Relaxed structures from a DFT study of the asymmetric 90.0° tilt grain boundary about [110], (-1 1 0)/(0 0 -1) in fcc Cu

They can include metastable forms and reference structures, such as a clean host or a free molecule. Learned potentials proposed many of the starting structures, and made any amorphous part.

A form of the boundary (Cu348), relaxed in r2SCAN:
348
Lattice="5.0567 0 0.0011 0 25.1566 -0.0011 -1.2704 3.5881 31.6036" pbc="T T T"
Cu 1.896 18.851 0.548
Cu 4.424 18.851 0.548
Cu 1.896 11.692 0.647
Cu 4.425 11.692 0.647
Cu 1.896 15.27 0.588
Cu 4.425 15.27 0.588
Cu 1.896 22.465 0.572
Cu 4.425 22.465 0.572
Cu 1.896 0.89 0.65
Cu 4.425 0.89 0.65
Cu 1.896 4.49 0.701
Cu 4.425 4.49 0.701
Cu 1.897 8.101 0.699
Cu 4.425 8.101 0.699
Cu 0.632 17.055 1.832
Cu 3.16 17.055 1.832
Cu 0.632 20.652 1.796
Cu 3.16 20.652 1.796
Cu 0.632 2.664 1.944
Cu 3.161 2.664 1.944
Cu 0.633 9.897 1.943
Cu 3.161 9.897 1.943
Cu 0.632 13.51 1.891
Cu 3.161 13.51 1.891
Cu 0.632 24.257 1.874
Cu 3.161 24.257 1.874
Cu 0.633 6.3 1.966
Cu 3.161 6.3 1.966
Cu 1.896 15.316 3.147
Cu 4.425 15.316 3.147
Cu 1.896 18.834 3.057
Cu 4.425 18.834 3.057
Cu 1.897 22.467 3.073
Cu 4.425 22.467 3.073
Cu 1.897 0.85 3.195
Cu 4.425 0.85 3.196
Cu 1.897 4.474 3.188
Cu 4.425 4.474 3.188
Cu 1.897 8.1 3.234
Cu 4.425 8.1 3.234
Cu 1.897 11.718 3.152
Cu 4.425 11.718 3.152
Cu 0.632 20.648 4.263
Cu 3.161 20.648 4.263
Cu 0.632 13.594 4.421
Cu 3.161 13.594 4.42
Cu 0.632 17.065 4.404
Cu 3.161 17.065 4.404
Cu 0.632 24.24 4.427
Cu 3.161 24.24 4.427
Cu 0.632 2.588 4.454
Cu 3.161 2.588 4.454
Cu 0.633 6.339 4.478
Cu 3.161 6.339 4.478
Cu 0.633 9.859 4.462
Cu 3.161 9.859 4.462
Cu 1.897 18.955 5.547
Cu 4.425 18.955 5.547
Cu 1.897 4.447 5.608
Cu 4.425 4.447 5.608
Cu 1.897 11.744 5.576
Cu 4.425 11.744 5.576
Cu 1.896 22.342 5.556
Cu 4.425 22.342 5.556
Cu 1.897 0.804 5.903
Cu 4.425 0.804 5.904
Cu 1.897 8.103 5.95
Cu 1.897 15.354 5.876
Cu 4.425 15.355 5.877
Cu 4.425 8.103 5.95
Cu 0.633 2.79 6.897
Cu 3.161 2.79 6.897
Cu 0.633 6.077 6.912
Cu 3.161 6.077 6.912
Cu 0.633 10.129 6.903
Cu 3.161 10.129 6.902
Cu 0.632 13.382 6.882
Cu 3.161 13.382 6.882
Cu 0.633 17.355 6.864
Cu 3.161 17.355 6.864
Cu 0.632 20.649 6.851
Cu 3.161 20.649 6.851
Cu 0.632 23.945 6.874
Cu 3.161 23.945 6.874
Cu 1.897 19.184 8.386
Cu 4.425 19.182 8.385
Cu 1.896 22.127 8.383
Cu 4.425 22.128 8.383
Cu 1.897 4.385 8.46
Cu 4.425 4.385 8.46
Cu 1.897 11.793 8.459
Cu 4.425 11.792 8.459
Cu 1.897 1.814 8.702
Cu 4.425 1.814 8.702
Cu 1.897 14.353 8.693
Cu 4.425 14.35 8.694
Cu 1.897 6.9 8.774
Cu 4.425 6.899 8.774
Cu 1.897 9.271 8.755
Cu 4.425 9.27 8.754
Cu 1.897 16.729 8.796
Cu 4.425 16.727 8.795
Cu 1.897 24.593 8.797
Cu 4.425 24.593 8.796
Cu 0.632 20.658 10.125
Cu 3.161 20.658 10.125
Cu 0.633 3.131 10.401
Cu 3.161 3.131 10.401
Cu 0.633 5.564 10.439
Cu 3.161 5.564 10.439
Cu 0.632 10.603 10.43
Cu 3.161 10.603 10.43
Cu 0.633 13.037 10.399
Cu 3.16 13.037 10.399
Cu 0.632 18.154 10.371
Cu 3.161 18.154 10.371
Cu 0.632 23.164 10.368
Cu 3.161 23.164 10.368
Cu 0.632 15.542 10.526
Cu 3.161 15.542 10.526
Cu 0.632 25.778 10.529
Cu 3.161 25.778 10.529
Cu 0.633 8.089 10.555
Cu 3.161 8.089 10.555
Cu 1.897 19.435 12.086
Cu 4.425 19.435 12.087
Cu 1.896 21.884 12.085
Cu 4.425 21.884 12.085
Cu 1.897 11.831 12.247
Cu 4.425 11.831 12.247
Cu 1.897 16.894 12.192
Cu 4.425 16.894 12.192
Cu 1.897 24.425 12.191
Cu 4.425 24.425 12.191
Cu 1.897 1.864 12.256
Cu 4.425 1.864 12.256
Cu 1.897 4.336 12.251
Cu 4.425 4.336 12.251
Cu 1.897 6.815 12.288
Cu 4.425 6.815 12.288
Cu 1.897 9.356 12.288
Cu 4.425 9.356 12.288
Cu 1.897 14.302 12.256
Cu 4.425 14.302 12.255
Cu 0.632 18.169 13.931
Cu 3.161 18.169 13.931
Cu 0.632 20.66 13.916
Cu 3.161 20.66 13.916
Cu 0.632 23.151 13.93
Cu 3.161 23.151 13.93
Cu 0.632 15.62 13.981
Cu 3.161 15.62 13.981
Cu 0.632 25.7 13.981
Cu 3.161 25.7 13.981
Cu 0.632 3.083 14.058
Cu 3.161 3.083 14.058
Cu 0.632 5.574 14.078
Cu 3.161 5.574 14.078
Cu 0.633 8.084 14.071
Cu 3.161 8.084 14.071
Cu 0.633 10.594 14.078
Cu 3.161 10.594 14.078
Cu 0.632 13.083 14.057
Cu 3.161 13.083 14.057
Cu -0.632 16.901 15.732
Cu 1.896 16.901 15.733
Cu -0.632 19.411 15.729
Cu 1.896 19.411 15.731
Cu -0.632 21.909 15.729
Cu 1.896 21.909 15.73
Cu -0.632 24.419 15.732
Cu 1.897 24.419 15.733
Cu -0.632 1.793 15.802
Cu 1.897 1.793 15.802
Cu -0.632 14.372 15.802
Cu 1.897 14.372 15.802
Cu -0.632 4.324 15.871
Cu 1.897 4.324 15.871
Cu -0.632 6.834 15.874
Cu 1.897 6.834 15.874
Cu -0.632 9.333 15.873
Cu 1.897 9.333 15.873
Cu -0.632 11.842 15.871
Cu 1.897 11.842 15.871
Cu 0.632 15.66 17.547
Cu 3.161 15.66 17.547
Cu 0.632 18.15 17.526
Cu 3.16 18.149 17.526
Cu 0.632 20.659 17.533
Cu 3.161 20.659 17.533
Cu 0.632 23.169 17.526
Cu 3.161 23.169 17.526
Cu 0.632 25.661 17.546
Cu 3.161 25.661 17.546
Cu 0.632 3.043 17.623
Cu 3.161 3.043 17.623
Cu 0.632 13.123 17.623
Cu 3.161 13.123 17.623
Cu 0.633 5.593 17.674
Cu 3.161 5.593 17.674
Cu 0.633 8.083 17.688
Cu 3.161 8.083 17.688
Cu 0.632 10.574 17.673
Cu 3.161 10.574 17.673
Cu -0.632 14.441 19.349
Cu 1.897 14.441 19.348
Cu -0.632 19.387 19.316
Cu 1.896 19.387 19.316
Cu -0.632 21.929 19.316
Cu 1.896 21.929 19.316
Cu -0.632 26.879 19.348
Cu 1.896 26.879 19.348
Cu -0.632 4.318 19.413
Cu 1.897 4.318 19.413
Cu -0.632 11.849 19.412
Cu 1.896 11.849 19.412
Cu -0.632 16.912 19.357
Cu 1.896 16.912 19.357
Cu -0.632 24.408 19.353
Cu 1.896 24.408 19.353
Cu -0.632 6.859 19.519
Cu 1.897 6.859 19.519
Cu -0.632 9.308 19.517
Cu 1.896 9.309 19.518
Cu 0.632 20.654 21.049
Cu 3.16 20.654 21.049
Cu 0.632 2.965 21.075
Cu 3.161 2.965 21.075
Cu 0.632 13.201 21.078
Cu 3.161 13.202 21.078
Cu 0.632 5.58 21.236
Cu 3.161 5.58 21.236
Cu 0.632 10.589 21.233
Cu 3.161 10.589 21.233
Cu 0.633 15.706 21.205
Cu 3.161 15.706 21.205
Cu 0.632 18.14 21.174
Cu 3.161 18.14 21.174
Cu 0.632 23.179 21.165
Cu 3.16 23.179 21.165
Cu 0.632 25.612 21.203
Cu 3.16 25.612 21.203
Cu 0.632 8.085 21.479
Cu 3.161 8.085 21.479
Cu -0.632 4.15 22.808
Cu 1.897 4.15 22.807
Cu -0.632 12.017 22.809
Cu 1.896 12.015 22.808
Cu -0.632 19.473 22.85
Cu 1.896 19.472 22.849
Cu -0.632 21.845 22.83
Cu 1.896 21.844 22.83
Cu -0.632 14.393 22.91
Cu 1.897 14.391 22.911
Cu -0.632 26.929 22.902
Cu 1.896 26.93 22.902
Cu 1.897 16.95 23.145
Cu -0.632 16.951 23.145
Cu -0.632 24.358 23.144
Cu 1.896 24.358 23.144
Cu -0.632 6.616 23.221
Cu 1.897 6.616 23.221
Cu -0.632 9.561 23.219
Cu 1.897 9.56 23.218
Cu 0.633 4.798 24.73
Cu 3.161 4.798 24.73
Cu 0.633 11.388 24.74
Cu 3.16 11.388 24.74
Cu 0.632 15.362 24.722
Cu 3.161 15.362 24.722
Cu 0.632 18.614 24.702
Cu 3.16 18.614 24.701
Cu 0.632 22.666 24.692
Cu 3.16 22.666 24.692
Cu 0.632 25.954 24.707
Cu 3.161 25.954 24.707
Cu 0.632 8.095 24.753
Cu 3.161 8.095 24.753
Cu -0.632 13.389 25.727
Cu 1.896 13.389 25.728
Cu -0.632 20.64 25.654
Cu 1.896 20.64 25.654
Cu -0.632 27.939 25.7
Cu 1.896 27.939 25.701
Cu -0.632 6.401 26.048
Cu 1.897 6.401 26.048
Cu -0.632 17 26.028
Cu 1.896 17 26.028
Cu -0.632 24.296 25.996
Cu 1.896 24.296 25.996
Cu -0.632 9.788 26.057
Cu 1.897 9.788 26.057
Cu 0.632 18.884 27.142
Cu 3.16 18.884 27.142
Cu 0.632 22.404 27.126
Cu 3.16 22.404 27.126
Cu 0.632 4.503 27.177
Cu 3.161 4.503 27.177
Cu 0.632 11.679 27.2
Cu 3.161 11.679 27.2
Cu 0.632 15.15 27.184
Cu 3.161 15.15 27.183
Cu 0.632 26.156 27.15
Cu 3.161 26.156 27.15
Cu 0.632 8.095 27.341
Cu 3.161 8.095 27.341
Cu -0.632 20.644 28.37
Cu 1.896 20.644 28.37
Cu -0.632 24.27 28.416
Cu 1.896 24.27 28.416
Cu -0.632 27.894 28.408
Cu 1.896 27.894 28.409
Cu -0.632 6.276 28.531
Cu 1.897 6.276 28.531
Cu -0.632 9.91 28.547
Cu 1.897 9.91 28.547
Cu -0.632 13.428 28.457
Cu 1.897 13.428 28.457
Cu -0.632 17.025 28.452
Cu 1.896 17.025 28.452
Cu 0.632 22.443 29.638
Cu 3.161 22.443 29.638
Cu 0.632 4.487 29.73
Cu 3.161 4.486 29.73
Cu 0.632 15.233 29.713
Cu 3.161 15.233 29.713
Cu 0.632 18.846 29.661
Cu 3.161 18.846 29.661
Cu 0.632 26.079 29.66
Cu 3.161 26.079 29.66
Cu 0.633 8.091 29.808
Cu 3.161 8.091 29.808
Cu 0.633 11.688 29.772
Cu 3.161 11.688 29.772
Cu -0.632 20.642 30.905
Cu 1.896 20.642 30.905
Cu -0.632 24.253 30.903
Cu 1.897 24.253 30.903
Cu -0.631 6.278 31.032
Cu 1.897 6.278 31.032
Cu -0.631 13.474 31.016
Cu 1.897 13.474 31.016
Cu -0.632 17.052 30.957
Cu 1.897 17.052 30.957
Cu -0.632 27.853 30.954
Cu 1.897 27.853 30.954
Cu -0.631 9.892 31.056
Cu 1.897 9.892 31.056

A form of the boundary (Cu360), relaxed in r2SCAN:
360
Lattice="5.0567 0 0.0006 0 25.1566 -0.0028 2.5197 -7.4056 32.7017" pbc="T T T"
Cu 0.632 0.91 0.633
Cu 3.16 0.91 0.633
Cu 0.632 8.094 0.635
Cu 3.161 8.094 0.635
Cu 0.632 11.695 0.624
Cu 3.16 11.695 0.624
Cu 0.632 15.28 0.638
Cu 3.16 15.28 0.638
Cu 0.632 18.845 0.617
Cu 3.16 18.845 0.617
Cu 0.632 22.415 0.602
Cu 3.16 22.415 0.602
Cu 0.632 4.52 0.671
Cu 3.16 4.52 0.671
Cu 1.896 2.724 1.906
Cu 4.424 2.724 1.906
Cu 1.896 6.29 1.912
Cu 4.424 6.29 1.912
Cu 1.896 9.914 1.874
Cu 4.424 9.914 1.874
Cu 1.896 13.517 1.9
Cu 4.424 13.517 1.9
Cu 1.896 17.067 1.899
Cu 4.424 17.067 1.899
Cu 1.896 20.606 1.876
Cu 4.424 20.606 1.876
Cu 1.896 24.219 1.853
Cu 4.424 24.219 1.853
Cu 0.631 0.845 3.114
Cu 3.16 0.845 3.114
Cu 0.631 8.143 3.132
Cu 3.16 8.143 3.132
Cu 0.631 11.723 3.13
Cu 3.16 11.723 3.13
Cu 0.631 22.403 3.106
Cu 3.16 22.403 3.106
Cu 0.631 15.328 3.191
Cu 3.16 15.328 3.191
Cu 0.631 18.811 3.179
Cu 3.16 18.811 3.179
Cu 0.631 4.504 3.29
Cu 3.16 4.504 3.29
Cu 1.895 2.581 4.345
Cu 4.424 2.581 4.344
Cu 1.895 -0.923 4.352
Cu 4.424 -0.923 4.352
Cu 1.895 6.415 4.36
Cu 4.423 6.415 4.36
Cu 1.895 9.891 4.381
Cu 4.424 9.891 4.381
Cu 1.895 13.563 4.416
Cu 4.424 13.563 4.416
Cu 1.895 20.576 4.4
Cu 4.424 20.576 4.4
Cu 1.895 17.074 4.509
Cu 4.424 17.074 4.509
Cu 0.631 11.745 5.586
Cu 3.159 11.745 5.586
Cu 0.631 22.397 5.57
Cu 3.159 22.397 5.57
Cu 3.159 0.85 5.763
Cu 0.631 0.85 5.764
Cu 0.631 8.106 5.813
Cu 3.159 8.106 5.813
Cu 0.631 15.346 5.791
Cu 3.159 15.346 5.791
Cu 0.631 18.804 5.788
Cu 3.159 18.804 5.788
Cu 0.631 3.267 6.288
Cu 3.159 3.267 6.289
Cu 0.631 5.639 6.27
Cu 3.159 5.639 6.269
Cu 1.895 -1.05 6.796
Cu 4.423 -1.05 6.796
Cu 1.895 10.034 6.81
Cu 4.423 10.034 6.81
Cu 1.895 13.418 6.912
Cu 4.423 13.418 6.912
Cu 1.895 20.731 6.897
Cu 4.423 20.731 6.897
Cu 1.895 17.081 7.317
Cu 4.423 17.081 7.316
Cu 1.895 1.84 7.886
Cu 4.423 1.84 7.886
Cu 1.895 7.041 7.885
Cu 4.423 7.041 7.885
Cu 1.895 4.446 8.059
Cu 4.423 4.446 8.059
Cu 3.158 11.711 8.221
Cu 5.687 11.711 8.221
Cu 3.159 15.021 8.24
Cu 5.687 15.021 8.24
Cu 3.159 19.147 8.243
Cu 5.687 19.147 8.242
Cu 3.159 22.421 8.225
Cu 5.687 22.421 8.225
Cu 3.159 -0.165 8.639
Cu 5.687 -0.165 8.639
Cu 3.159 9.067 8.606
Cu 5.687 9.067 8.606
Cu 3.159 3.143 9.768
Cu 5.687 3.143 9.768
Cu 3.159 5.735 9.762
Cu 5.687 5.735 9.762
Cu 1.894 13.305 9.774
Cu 4.422 13.305 9.774
Cu 1.895 20.851 9.812
Cu 4.423 20.851 9.813
Cu 1.894 -1.698 10.13
Cu 4.423 -1.698 10.131
Cu 1.894 10.627 10.076
Cu 4.423 10.627 10.076
Cu 1.894 15.896 10.083
Cu 4.423 15.896 10.083
Cu 1.895 18.295 10.099
Cu 4.423 18.296 10.1
Cu 1.895 1.02 10.339
Cu 4.423 1.02 10.339
Cu 1.894 7.869 10.303
Cu 4.423 7.869 10.303
Cu 1.894 4.439 11.612
Cu 4.423 4.439 11.612
Cu 3.158 12.013 11.695
Cu 5.686 12.013 11.695
Cu 3.158 14.503 11.715
Cu 5.687 14.503 11.715
Cu 3.158 9.372 11.846
Cu 5.687 9.371 11.846
Cu 3.159 19.655 11.765
Cu 5.687 19.655 11.765
Cu 3.158 22.112 11.784
Cu 5.687 22.112 11.784
Cu 3.158 -0.455 11.926
Cu 5.687 -0.455 11.926
Cu 3.159 17.09 11.865
Cu 5.687 17.09 11.865
Cu 3.159 6.686 12.046
Cu 5.687 6.686 12.046
Cu 3.158 2.201 12.083
Cu 5.687 2.201 12.083
Cu 1.894 10.718 13.529
Cu 4.422 10.718 13.529
Cu 1.894 13.251 13.509
Cu 4.422 13.251 13.509
Cu 1.894 15.785 13.549
Cu 4.423 15.785 13.549
Cu 1.894 -1.788 13.647
Cu 4.423 -1.788 13.647
Cu 1.894 18.378 13.59
Cu 4.423 18.378 13.59
Cu 1.894 20.871 13.606
Cu 4.422 20.871 13.606
Cu 1.894 0.747 13.749
Cu 4.422 0.747 13.749
Cu 1.894 8.164 13.667
Cu 4.423 8.164 13.667
Cu 1.894 3.256 13.889
Cu 4.422 3.256 13.889
Cu 1.894 5.654 13.863
Cu 4.423 5.654 13.863
Cu 3.158 11.985 15.296
Cu 5.687 11.985 15.296
Cu 3.158 14.535 15.293
Cu 5.687 14.535 15.293
Cu 3.159 17.08 15.338
Cu 5.687 17.08 15.338
Cu 3.158 -3.065 15.447
Cu 5.686 -3.065 15.447
Cu 3.158 9.478 15.395
Cu 5.687 9.478 15.395
Cu 3.158 19.597 15.414
Cu 5.687 19.597 15.414
Cu 3.158 -0.564 15.506
Cu 5.686 -0.564 15.506
Cu 3.158 1.943 15.61
Cu 5.686 1.943 15.61
Cu 3.158 6.99 15.559
Cu 5.686 6.99 15.559
Cu 3.158 4.475 15.67
Cu 5.686 4.475 15.67
Cu 1.894 13.273 17.03
Cu 4.422 13.273 17.03
Cu 1.894 10.757 17.142
Cu 4.422 10.757 17.142
Cu 1.894 15.805 17.091
Cu 4.423 15.805 17.091
Cu 1.894 18.311 17.194
Cu 4.422 18.311 17.194
Cu 1.894 -1.85 17.287
Cu 4.422 -1.85 17.287
Cu 1.894 8.269 17.305
Cu 4.422 8.269 17.305
Cu 1.894 20.813 17.253
Cu 4.422 20.813 17.253
Cu 1.894 0.668 17.363
Cu 4.422 0.668 17.363
Cu 1.894 3.213 17.407
Cu 4.422 3.213 17.407
Cu 1.894 5.763 17.404
Cu 4.422 5.763 17.404
Cu 3.158 12.094 18.838
Cu 5.686 12.094 18.837
Cu 3.158 14.492 18.812
Cu 5.687 14.492 18.812
Cu 3.158 9.583 19.034
Cu 5.686 9.583 19.034
Cu 3.158 17.001 18.952
Cu 5.686 17.001 18.952
Cu 3.158 -3.124 19.095
Cu 5.686 -3.124 19.095
Cu 3.158 -0.631 19.111
Cu 5.686 -0.631 19.111
Cu 3.158 19.535 19.053
Cu 5.686 19.535 19.053
Cu 3.158 1.962 19.152
Cu 5.686 1.962 19.152
Cu 3.158 4.496 19.192
Cu 5.686 4.496 19.192
Cu 3.158 7.029 19.171
Cu 5.686 7.029 19.171
Cu 1.894 15.546 20.618
Cu 4.422 15.546 20.618
Cu 1.894 11.061 20.654
Cu 4.422 11.061 20.654
Cu 1.893 0.657 20.835
Cu 4.422 0.657 20.835
Cu 1.894 18.203 20.775
Cu 4.422 18.203 20.775
Cu 1.894 -4.365 20.917
Cu 4.422 -4.365 20.917
Cu 1.893 -1.907 20.936
Cu 4.422 -1.907 20.936
Cu 1.894 8.376 20.855
Cu 4.422 8.376 20.855
Cu 1.894 3.244 20.985
Cu 4.422 3.244 20.985
Cu 1.894 5.734 21.005
Cu 4.422 5.734 21.005
Cu 3.158 13.308 21.089
Cu 5.686 13.308 21.089
Cu 3.158 9.878 22.398
Cu 5.686 9.878 22.398
Cu 3.158 16.727 22.361
Cu 5.686 16.727 22.361
Cu 3.157 -0.548 22.601
Cu 5.686 -0.548 22.602
Cu 3.158 1.851 22.617
Cu 5.686 1.852 22.617
Cu 3.158 7.12 22.625
Cu 5.686 7.12 22.625
Cu 3.158 19.446 22.57
Cu 5.686 19.446 22.57
Cu 3.157 -3.104 22.888
Cu 5.686 -3.104 22.888
Cu 3.158 4.443 22.926
Cu 5.687 4.443 22.926
Cu 1.894 12.012 22.939
Cu 4.422 12.012 22.939
Cu 1.893 14.605 22.933
Cu 4.421 14.605 22.933
Cu 1.893 8.681 24.095
Cu 4.422 8.681 24.095
Cu 1.893 17.912 24.061
Cu 4.422 17.912 24.061
Cu 1.893 -4.673 24.476
Cu 4.422 -4.673 24.476
Cu 1.893 -1.399 24.458
Cu 4.421 -1.399 24.458
Cu 1.893 2.727 24.461
Cu 4.422 2.727 24.461
Cu 1.894 6.036 24.48
Cu 4.422 6.036 24.48
Cu 3.157 13.301 24.642
Cu 5.686 13.301 24.642
Cu 3.158 10.706 24.815
Cu 5.686 10.706 24.815
Cu 3.157 15.907 24.814
Cu 5.686 15.907 24.814
Cu 3.157 0.666 25.385
Cu 5.686 0.666 25.383
Cu 3.157 -2.984 25.804
Cu 5.686 -2.984 25.804
Cu 3.157 4.329 25.789
Cu 5.686 4.329 25.789
Cu 3.158 7.713 25.89
Cu 5.686 7.713 25.89
Cu 3.157 18.797 25.904
Cu 5.686 18.797 25.904
Cu 4.421 12.109 26.431
Cu 6.95 12.108 26.431
Cu 4.421 14.481 26.412
Cu 6.95 14.48 26.412
Cu 4.421 -1.057 26.913
Cu 6.95 -1.057 26.913
Cu 4.421 2.402 26.909
Cu 6.95 2.402 26.909
Cu 4.421 9.642 26.887
Cu 6.95 9.642 26.887
Cu 4.421 16.897 26.937
Cu 6.95 16.897 26.937
Cu 4.421 -4.649 27.131
Cu 6.95 -4.649 27.131
Cu 4.421 6.003 27.115
Cu 6.95 6.003 27.115
Cu 3.157 0.673 28.191
Cu 5.685 0.673 28.191
Cu 3.157 -2.829 28.3
Cu 5.685 -2.829 28.3
Cu 3.157 4.184 28.284
Cu 5.685 4.184 28.284
Cu 3.157 7.856 28.319
Cu 5.685 7.856 28.319
Cu 3.157 11.332 28.341
Cu 5.685 11.332 28.341
Cu 3.157 18.67 28.348
Cu 5.685 18.67 28.348
Cu 3.157 15.167 28.356
Cu 5.685 15.167 28.356
Cu 4.421 13.244 29.411
Cu 6.949 13.244 29.411
Cu 4.421 -1.063 29.521
Cu 6.949 -1.063 29.521
Cu 4.421 2.42 29.51
Cu 6.949 2.42 29.51
Cu 4.421 -4.656 29.595
Cu 6.949 -4.656 29.595
Cu 4.421 6.024 29.571
Cu 6.949 6.024 29.571
Cu 4.421 9.604 29.568
Cu 6.949 9.604 29.568
Cu 4.421 16.902 29.586
Cu 6.949 16.902 29.586
Cu 3.156 -6.471 30.847
Cu 5.684 -6.471 30.847
Cu 3.156 -2.859 30.824
Cu 5.685 -2.859 30.824
Cu 3.156 0.68 30.802
Cu 5.685 0.68 30.802
Cu 3.156 4.23 30.8
Cu 5.685 4.23 30.8
Cu 3.156 7.833 30.827
Cu 5.684 7.833 30.827
Cu 3.156 11.457 30.788
Cu 5.684 11.457 30.788
Cu 3.156 15.023 30.794
Cu 5.685 15.023 30.794
Cu 4.42 13.227 32.03
Cu 6.948 13.227 32.03
Cu 4.42 -4.668 32.099
Cu 6.948 -4.668 32.099
Cu 4.42 -1.098 32.084
Cu 6.949 -1.098 32.084
Cu 4.42 2.468 32.063
Cu 6.949 2.468 32.063
Cu 4.42 6.052 32.076
Cu 6.948 6.052 32.076
Cu 4.42 9.653 32.065
Cu 6.948 9.653 32.065
Cu 4.42 16.838 32.068
Cu 6.948 16.838 32.068
